Compound  Case  Method  Remark  Length of the new Si-Cl bond in the product (shorter of two) [Å]  Length of the new Si-Cl bond in the product (longer of two) [Å]
Cl/Si(100)-(2×1) with Cl-Si-Si-Cl dimers  etch step (*O)(*Si)(*SiCl)SiCl + Cl2(g) → (*O)(*Si)SiCl2 + *SiCl2 (Cl2 breaking the Si-Si dimer bond; O inserted in one of its back bonds), 1.18 nm² cell  r²SCAN+rVV10  the molecule's second half may instead land elsewhere or escape  2.05  2.06